First-principles data

## BaTeF6 (space group C2/m)
r²SCAN results
effective electron mass at 2° to the a* axis: 1.9 m_e
electron effective mass along [010]: 2.2 m_e
effective electron mass at 2° to the c direction: 2.3 m_e

## La2NiPt6B (space group R-3m, no. 166)
r²SCAN results
Bader partial charge averaged over La sites: 1.70 e
Bader partial charge averaged over Ni sites: 0.18 e
Bader partial charge averaged over Pt sites: -0.65 e
Bader partial charge averaged over B sites: 0.33 e

## TlVSbI6 (space group P312, no. 149)
r²SCAN+U+rVV10 results
Sb 5s-band center vs. VBM (occupied states): -8.45 eV
Sb 5p orbital occupancy per atom: 2.4
I 5p orbital occupancy per atom: 5.3
I 5p-band center vs. VBM (occupied states): -2.14 eV

## CeZnIn (space group P63/mmc, no. 194)
r²SCAN results
In NQCC (absolute value): 111 MHz
highest-frequency In NQR line: 18.5 MHz